Calculated properties

When a Cl atom (in Cl3Ti; bonded to Ti; one of 3 alike) of the adsorbed product of the step Si-H* + TiCl4 → Si-TiCl3* + HCl on hydrogen-passivated Si0.5Ge0.5(100)-2×1 surface (one H on each dimer atom) (adsorbed at an areal density of 0.82/nm²) is calculated with r2SCAN+rVV10 (remark: one random arrangement of the alloy; the product may have lower forms), the bond length Cl-Ti is 2.18 Å and the height above the adsorbate-free surface's top heavy atom is 3.3 Å.